Calculated properties

L12 Ni₃Fe (space group Pm3̄m, no. 221) by PET-OMATPES scaled to r2SCAN, in a cluster expansion on structures that the potential relaxed and DFT didn't -> order–disorder temperature T_OD from a cluster expansion fitted to ML-potential energies and scaled to DFT 1580 K, complete disordering temperature (MLIP-based cluster expansion, scaled to DFT) 1660 K, fractional antisite occupancy at 1000 K from a cluster expansion fitted to a machine-learning interatomic potential and scaled to DFT 1.2 %, ordering energy from an MLIP-based cluster expansion, scaled to DFT 80 meV/atom
half-Heusler ZnLiN, pair: Li Zn by PET-MAD scaled to r2SCAN, in a cluster expansion on structures that the potential relaxed and DFT didn't -> order–disorder temperature T_OD from a cluster expansion fitted to ML-potential energies and scaled to DFT 1940 K, complete disordering temperature (MLIP-based cluster expansion, scaled to DFT) 2000 K, fractional antisite occupancy at 1000 K from a cluster expansion fitted to a machine-learning interatomic potential and scaled to DFT 0.5 %, ordering energy from an MLIP-based cluster expansion, scaled to DFT 76 meV/atom
cubic AlRh₇ (space group Fm3̄m, no. 225) by PET-MAD scaled to r2SCAN, in a cluster expansion on structures that the potential relaxed and DFT didn't -> order–disorder temperature T_OD from a cluster expansion fitted to ML-potential energies and scaled to DFT 1150 K, complete disordering temperature (MLIP-based cluster expansion, scaled to DFT) 1220 K, fractional antisite occupancy at 1000 K from a cluster expansion fitted to a machine-learning interatomic potential and scaled to DFT 6.4 %, ordering energy from an MLIP-based cluster expansion, scaled to DFT 40 meV/atom